Calculated properties

We ran DFT-r2SCAN on AgAsH2InPSr2 in Pmna, orthorhombic and found that its formation enthalpy is -0.7 eV/atom.